First-principles data

## tetragonal Ir2Rh2Zn2AlIn (space group #111)
HSE06 hybrid DFT results
remark: doubtful
density of states within about 0.4 eV of the Fermi energy: 0.239 states/eV per atom

## orthorhombic Ca2MgPd2 (space group #71), (010) surface plane, 11.7 Å film
HSE06 hybrid DFT results
density of states within about 0.2 eV of the Fermi energy: 0.389 states/eV per atom

## tetragonal NbPt2 (space group #139)
GGA-PBEsol results
density of states within about 0.2 eV of the Fermi energy: 0.480 states/eV per atom
average electron speed at the Fermi level: 4.661 10⁵ m/s
arithmetic mean of the Voigt and Reuss shear moduli: 70.15 GPa
aggregate Young's modulus Y (VRH): 193.2 GPa
elastic tensor component C11: 303.3 GPa
elastic tensor component C12: 283.3 GPa

## orthorhombic Zr5In (space group #65), (010) surface plane, 20.4 Å film
HSE06 hybrid DFT results
electron work function: 3.7 eV

## orthorhombic Hg3Zn3S4Se2 (space group #25), Te_{S} defect (site 1 of 4), 1 in 8
r2SCAN+D3(BJ)-ATM results
calculated maximum gap around the Fermi energy: 0.458 eV
calculated E_gap (HOMO-LUMO): 0.458 eV

## orthorhombic Zr2IBr5 (space group #38), Te_{I} defect, 1 in 4
r2SCAN+D3(BJ) results
ΔE_sub: 0.6 eV

## trigonal InGa3As4 (space group #156), neutral V_{In} defect, 32-atom cell, from the pure elements
DFT-LDA results
remark: doubtful
defect formation energy: 2.3 eV

## Sc3C2Sb (space group P63/mmc), W substituting for Sc (3-fold site), 1 in 18
r2SCAN meta-GGA results
remark: doubtful: the cells may differ in a second way, such as a distortion that only some of them made, so their differences needn't come from the stated change
ΔE_sub: -0.4 eV

## YH6Cu3O6Cl3 (space group P-3m1), S substituting for Cl (14-fold site), 1 in 6
r2SCAN meta-GGA results
remark: not the ground state; doubtful
maximum local spin moment: 0.699 μB

## Au4Sn2Bi3 (space group C2/m), (110) surface, 7.9 Å film
r2SCAN meta-GGA results
electron work function: 4.3 eV

## hexagonal niobium(IV) selenide (space group #194)
rev-vdW-DF2 results
unit-cell parameter a: 3.452 Å
lattice parameter c: 24.93 Å
lab value: a = 3.44, c = 25.24 Å (4H, phase reported at Nb excess x 0.05-0.17)

## orthorhombic Co3Ni3Si4 (space group #25), neutral V_{Ni} defect (next to 2 Co, 3 Ni and 6 Si), 30-atom cell
r2SCAN meta-GGA results
density of states within about 0.4 eV of the Fermi energy: 0.558 states/eV per atom
spin polarization near the Fermi level: -16.47 %
M_tot per cell: 7.807 μB
maximum local spin moment: 1.345 μB

## FeRh5Pt4 (space group P4/mmm), (110) surface, 7.7 Å film
PET-OMat-S (machine-learned potential) results
remark: not the ground state
surface energy σ: 2.2 J/m^2

## InAl4P4Sb (space group R3m), neutral P vacancy (site 4 of 4), 40-atom cell
r2SCAN meta-GGA results
remark: doubtful: the moment doesn't fit the electron count, so bands are partly filled on this k-mesh
calculated E_gap (HOMO-LUMO): 0.000 eV

## orthorhombic Mg2Rh3In (space group #65), (010) surface plane, 13.2 Å film
r2SCAN meta-GGA results
electron work function: 4.3 eV

## monoclinic PdPt5B4 (space group #5)
PET-OMAD-S (machine-learned potential) results
ΔEf: -0.2 eV atom⁻¹

## orthorhombic Ba2AgO3 (space group #71), Pb_{Ag} defect, 20% Pb
rVV10 results
density of states within about 0.4 eV of the Fermi energy: 0.134 states/eV per atom

## Pt3S2Se2Te2 (space group C2/m)
HSE06+D3(BJ) results
density of states within about 0.4 eV of the Fermi energy: 0.159 states/eV per atom

## orthorhombic Zr3GaN (space group #63), O_{N} defect, 1 in 6
r2SCAN meta-GGA results
ΔE_sub: -1.7 eV

## Li3CeSb2 (space group P-3m1)
HSE06 hybrid DFT results
maximum local spin moment: 0.996 μB

## tetragonal caesium pertechnetate, (001) surface plane, 3.5 Å film
HSE06 hybrid DFT results
remark: doubtful
electron affinity χ: 3.0 eV

## FePt2Ni, thin (100)-oriented layer, about 9 Å thick, with Ru for the outermost Fe
HSE06 hybrid DFT results
remark: doubtful
electron work function: 4.9 eV

## inverse perovskite Ba3GeO (space group #62), (100) surface plane, 15.1 Å film
GGA-PBEsol results
VBM depth below vacuum: 1.8 eV

## hexagonal MgLaAg2 (space group #194), (10-10) surface plane, 8.3 Å film
GGA-PBEsol results
surface energy σ: 1.2 J/m^2

## orthorhombic MgSnO2 (space group #25), Ge_{Sn} defect (site 1 of 2), 1 in 6
HSE06 hybrid DFT results
remark: doubtful: it includes the strain energy of another functional's geometry
ΔE_sub: 0.5 eV

## monoclinic digallium pentatelluride (space group #12), neutral V_{Te} defect (4-fold site), 35-atom cell, Te-rich
rVV10 results
defect formation energy: 1.4 eV

## orthorhombic TiRuTaVO8 (space group #44)
MACE-MPA-0 (machine-learned potential) results
arithmetic mean of the Voigt and Reuss shear moduli: 71.87 GPa
aggregate Young's modulus Y (VRH): 190.7 GPa
maximum zone-centre vibrational frequency of the computational cell: 746.7 cm-1
Poisson's ratio (Hill): 0.326
aggregate compressional wave velocity VP: 6.670 km s⁻¹
polycrystalline shear wave velocity: 3.387 km s⁻¹

## Fe4Co3PtNi2 (space group P4mm), (110) surface, 4.0 Å film
GGA-PBEsol results
calculated E_gap: 0.0 eV

## Ta2W3, (001) film, about 8 Å thick ({100} on the underlying cubic axes)
LDA+SOC results
calculated E_gap: 0.0 eV

## Fe7Co5Pd2 (space group P4/mmm), Zn substituting for Fe (site 3 of 4), 14.3% Zn
r2SCAN meta-GGA results
density of states within about 0.4 eV of the Fermi energy: 0.461 states/eV per atom
spin polarization near the Fermi level: -45.47 %
M_tot per cell: 26.97 μB
maximum local spin moment: 3.126 μB

## D022 vanadium trialuminide, As_{V} defect, 1 in 9
GGA-PBEsol results
ΔE_sub: 2.7 eV

## triclinic ZnAl2SeTe3 (space group #1), Ga_{Al} defect (site 2 of 2), 25% Ga
B1WC results
calculated maximum gap around the Fermi energy: 2.015 eV
calculated E_gap (HOMO-LUMO): 2.015 eV